First-principles data

calcium telluride CaTe3 (space group #229) by r2SCAN+rVV10 -> smallest principal value of ħω_p 7.46 eV, total solar absorptance of a smooth, flat surface 14 %, quasi-static Q_LSPR (−ε_1/ε_2) at 532 nm 7.23, reflectivity R(λ = 532 nm) 90 %, visible light transmittance of a film 10 nm thick 79 %
Ac2CdH2 (space group I4/mmm), wavelength: 633, thickness: 10 by r2SCAN -> smallest principal value of ħω_p 2.41 eV, reflectivity R(λ = 633 nm) 52 %, quasi-static Q_LSPR (−ε_1/ε_2) at 633 nm 0.00, CIE L* 78, a* (CIE 1976 L*a*b*) -1, CIELAB yellow-blue coordinate b* 3
Nb2CuC (space group P63/mmc), wavelength: 800, thickness: 10 by PBEsol -> smallest principal value of ħω_p 3.81 eV, ratio of the second-largest to the largest principal plasma energy 0.77, reflectivity R(λ = 800 nm) 54 %, quasi-static Q_LSPR (−ε_1/ε_2) at 800 nm 0.00, CIE L* 75, a* (CIE 1976 L*a*b*) 7
hafnium nickel phosphide HfNi4P2 (space group #136), wavelength: 633, thickness: 10 by PBEsol -> smallest principal value of ħω_p 3.22 eV, ratio of the second-largest to the largest principal plasma energy 0.89, reflectivity R(λ = 633 nm) 47 %, quasi-static Q_LSPR (−ε_1/ε_2) at 633 nm 0.08, CIE L* 72, a* (CIE 1976 L*a*b*) 1
LiMgIn2 intermetallic (space group #139), wavelength: 250, thickness: 10 by PBEsol -> smallest principal value of ħω_p 7.70 eV, ratio of the second-largest to the largest principal plasma energy 1, reflectivity R(λ = 250 nm) 80 %, quasi-static Q_LSPR (−ε_1/ε_2) at 250 nm 3.07, CIE L* 87, a* (CIE 1976 L*a*b*) 1
TiHO (space group #59) by r2SCAN -> smallest principal value of ħω_p 1.85 eV, total solar absorptance of a smooth, flat surface 50 %, quasi-static Q_LSPR (−ε_1/ε_2) at 633 nm 0.31, reflectivity R(λ = 633 nm) 53 %, visible light transmittance of a film 10 nm thick 74 %, difference in reflectivity between polarization directions at a wavelength of 633 nm 69 points
LiSnBi intermetallic (space group #216), wavelength: 250, thickness: 10 by r2SCAN -> smallest principal value of ħω_p 2.50 eV, ratio of the second-largest to the largest principal plasma energy 1, photon-energy span of the optically clear window above the lowest-lying plasmon mode 0.23 eV, reflectivity R(λ = 250 nm) 9 %, quasi-static Q_LSPR (−ε_1/ε_2) at 250 nm 0.00, CIE L* 98
barium platinum antimonide BaPtSb (space group #187) by r2SCAN -> smallest principal value of ħω_p 1.58 eV, total solar absorptance of a smooth, flat surface 52 %, quasi-static Q_LSPR (−ε_1/ε_2) at 633 nm 0.43, reflectivity R(λ = 633 nm) 53 %, visible light transmittance of a film 10 nm thick 56 %, difference in reflectivity between polarization directions at a wavelength of 633 nm 40 points
cubic perovskite BaNbO3 (space group Pm-3m) by r2SCAN -> smallest principal value of ħω_p 4.67 eV, total solar absorptance of a smooth, flat surface 38 %, quasi-static Q_LSPR (−ε_1/ε_2) at 633 nm 3.27, reflectivity R(λ = 633 nm) 74 %, visible light transmittance of a film 10 nm thick 97 %, difference in reflectivity between polarization directions at a wavelength of 633 nm 0 points
Li2CaC6P (space group P3m1), wavelength: 633, thickness: 10 by PBE -> smallest principal value of ħω_p 0.35 eV, reflectivity R(λ = 633 nm) 14 %, quasi-static Q_LSPR (−ε_1/ε_2) at 633 nm 0.00, CIE L* 47, a* (CIE 1976 L*a*b*) 1, CIELAB yellow-blue coordinate b* -12
calcium indium sulfide Ca2InS3 (space group #139) by r2SCAN+rVV10 -> smallest principal value of ħω_p 0.48 eV, total solar absorptance of a smooth, flat surface 63 %, quasi-static Q_LSPR (−ε_1/ε_2) at 633 nm 0.00, reflectivity R(λ = 633 nm) 9 %, visible light transmittance of a film 10 nm thick 92 %, difference in reflectivity between polarization directions at a wavelength of 633 nm 18 points
Y3C (space group C2/m), wavelength: 633, thickness: 10 by r2SCAN+rVV10 -> smallest principal value of ħω_p 1.54 eV, reflectivity R(λ = 633 nm) 40 %, quasi-static Q_LSPR (−ε_1/ε_2) at 633 nm 0.00, CIE L* 68, a* (CIE 1976 L*a*b*) 1, CIELAB yellow-blue coordinate b* 3